Computed values

| Crystal | Space group | System | Functional | Remark | ΔH_f (E_F = E_VBM + E_g/2) [eV] |
|---|---|---|---|---|---|
| wurtzite ZnTe | P63mc | I on Te's site, in the growth that favours it most | r2SCAN+rVV10 with HSE06 band edges | - | 0.82 |
| RuAsSe | P21 | antimony substitutional on selenium, Wyckoff 2a (0.35, 0.88, 0.88), at the chemical potential limit that most favors the defect | r2SCAN with HSE06 band edges | further charges may be stable | 0.50 |